Calculated properties

When a nitrogen interstitial (N_i) in 4H-silicon carbide (4H polytype, charge +2, spin 1/2, about Cs symmetry, nucleus: C with 4 Si at 1.83 to 1.90 Å, 2.71 Å from the atom with the most spin, mean of 2 alike) is calculated with HSE06, the carbon-13 contact hyperfine coupling is 8.63 MHz, the axial component b of the carbon-13 hyperfine tensor (A∥ = a + 2b) is 2.21 MHz, the Voronoi spin population of the atom is 0.017 electrons, the l = 0 projected spin population in the atom's PAW sphere is 0.002 electrons and the p contribution to the site's PAW-sphere spin magnetisation is 0.010 electrons.